Crystal  Space group  Method  Nearest-neighbour bond length d(C–H) [Å]  Nearest-neighbour bond length d(C–O) [Å]  NN C–C separation [Å]  Nearest-neighbour bond length d(C–F) [Å]  Nearest-neighbour bond length d(C–I) [Å]
(C$_6$H$_4$O$_2$)(C$_6$I$_2$F$_4$)  P$\bar{1}$  r2SCAN+rVV10  1.08  1.23  1.34  1.34  2.08